Simulation summary

According to DFT-r2SCAN, fcc Cu Σ5(310)[001] STGB (Ti on a host site at the boundary) (one Ti atom per 0.20 nm² of boundary, pulled along its normal at 0 K with the lateral lattice held, 40-site bicrystal 3.6 Å across at its narrowest with boundaries 12 Å apart, strain counted from the clean bicrystal's length) has a distance between the Cu-Ti neighbours that the load stretches most (at 0% strain) of 2.91 Å and a distance from the center of the largest void to the nearest nucleus at 0% strain of 2.0 angstrom. According to ωB97X-D3(BJ), the gas-phase ligand exchange Ni(acac)2 + Al(CH3)3 → Ni(acac)(CH3) + Al(acac)(CH3)2 (acac: acetylacetonate) (remark: a ground state's spin is unsure) has a reacting Ni-O bond length in reactant 1 of 1.93 angstrom, a Mayer's bond order for the reacting nickel-oxygen bond in the first-listed reactant of 1.03 and a Hirshfeld charge q_Ni in reactant 1 of 0.42 e. According to B2GP-PLYP-D3(BJ)//ωB97X-D3(BJ), the gas-phase dissociative ionization e⁻ + InH2(SMe) → InH2 + SMe⁺ (rearranged) + 2 e⁻ (remark: not checked against measurements) has a thermochemical threshold at 0 K of 11.03 eV. At the LAK on r2SCAN geometries level, an O atom (bonded to 3 Ga; 3.53 Å from the defect) at interstitial H (charge -1; as a hydroxyl; nearest metals Ga at 2.3 Å, Zn at 2.6 Å, Zn at 2.7 Å, Ga at 2.7 Å and Ga at 3.4 Å) in amorphous gallium zinc oxide with an atomic Ga:Zn ratio of 1:5 (remark: such values missed their lab check; a learned potential made the glass; metals trap two of the electrons, and in HSE06 such forms are almost never as stable as charge +1) shows a C_Q(¹⁷O) of 4.82 MHz.